Simulation summary

## ZrAl<sub>8</sub>C<sub>7</sub> (R-3m)
DFT-r2SCAN results
percentage change in lattice constant a for a volume change of 1%: 0.33
percent change in lattice parameter c per 1% change in volume: 0.35

## weberite-type La<sub>3</sub>TaO<sub>7</sub>
DFT-r2SCAN results
percentage change in lattice constant a for a volume change of 1%: 0.15
per cent change in b-axis length for a unit-cell volume change of 1 per cent: 0.54
percent change in lattice parameter c per 1% change in volume: 0.31

## intermetallic SmCo2In (Pmma)
DFT-r2SCAN results
percentage change in lattice constant a for a volume change of 1%: 0.40
per cent change in b-axis length for a unit-cell volume change of 1 per cent: 0.18
percent change in lattice parameter c per 1% change in volume: 0.42

## MgV<sub>2</sub>O<sub>5</sub> (Cmcm)
r2SCAN+U results
percentage change in lattice constant a for a volume change of 1%: 0.16
per cent change in b-axis length for a unit-cell volume change of 1 per cent: 0.47
percent change in lattice parameter c per 1% change in volume: 0.38

## Na2Te2O7 (Imma)
DFT-r2SCAN results
percentage change in lattice constant a for a volume change of 1%: 0.25
per cent change in b-axis length for a unit-cell volume change of 1 per cent: 0.28
percent change in lattice parameter c per 1% change in volume: 0.47

## CrB-type ZrAl (Cmcm)
DFT-r2SCAN results
percentage change in lattice constant a for a volume change of 1%: 0.42
per cent change in b-axis length for a unit-cell volume change of 1 per cent: 0.30
percent change in lattice parameter c per 1% change in volume: 0.28

## LiSrP (P6<sub>3</sub>/mmc)
DFT-r2SCAN results
percentage change in lattice constant a for a volume change of 1%: 0.29
percent change in lattice parameter c per 1% change in volume: 0.43

## barium pyrovanadate (P-1)
DFT-r2SCAN results
percentage change in lattice constant a for a volume change of 1%: 0.29
per cent change in b-axis length for a unit-cell volume change of 1 per cent: 0.35
percent change in lattice parameter c per 1% change in volume: 0.36

## Sc<sub>4</sub>O (Cmce)
DFT-r2SCAN results
percentage change in lattice constant a for a volume change of 1%: 0.31
per cent change in b-axis length for a unit-cell volume change of 1 per cent: 0.36
percent change in lattice parameter c per 1% change in volume: 0.33

## Li(O<sub>2</sub>)<sub>4</sub> (P2/m)
r2SCAN+rVV10 results
percentage change in lattice constant a for a volume change of 1%: 0.33
per cent change in b-axis length for a unit-cell volume change of 1 per cent: 0.43
percent change in lattice parameter c per 1% change in volume: 0.30

## Cu2B2SeS3 (C2)
DFT-r2SCAN results
percentage change in lattice constant a for a volume change of 1%: 0.33
per cent change in b-axis length for a unit-cell volume change of 1 per cent: 0.35
percent change in lattice parameter c per 1% change in volume: 0.32

## NiB<sub>4</sub>O<sub>7</sub> (Cmcm)
r2SCAN+U results
percentage change in lattice constant a for a volume change of 1%: 0.24
per cent change in b-axis length for a unit-cell volume change of 1 per cent: 0.46
percent change in lattice parameter c per 1% change in volume: 0.30

## Sr3Ga3Ge2TaO14 (P321)
DFT-r2SCAN results
percentage change in lattice constant a for a volume change of 1%: 0.39
percent change in lattice parameter c per 1% change in volume: 0.22

## CsAg(NO<sub>3</sub>)<sub>2</sub> (C2/m)
DFT-r2SCAN results
percentage change in lattice constant a for a volume change of 1%: 0.41
per cent change in b-axis length for a unit-cell volume change of 1 per cent: 0.32
percent change in lattice parameter c per 1% change in volume: 0.38

## Y<sub>2</sub>Fe<sub>2</sub>Si<sub>2</sub>C (C2/m)
DFT-r2SCAN results
percentage change in lattice constant a for a volume change of 1%: 0.38
per cent change in b-axis length for a unit-cell volume change of 1 per cent: 0.25
percent change in lattice parameter c per 1% change in volume: 0.36

## Ca122 (I4/mmm)
DFT-r2SCAN results
remark: In frozen waves, with the same functional and other k-points, the mode nearest to the one at 239 cm⁻¹ lies at 228, so that frequency is doubtful; In frozen waves, with the same functional and other k-points, the mode nearest to the one at 266 cm⁻¹ lies at 254, so that frequency is doubtful
percentage change in lattice constant a for a volume change of 1%: 0.24
percent change in lattice parameter c per 1% change in volume: 0.52